Q: What does PBEsol give for CaAgO₂ (No. 12)?
A: The average first-shell bond length around the Ag site is 2.089 Å.